Computed values

r2SCAN gives orthorhombic Ni2IrCu (Cmmm) a volume of 11.8 Å³ per atom.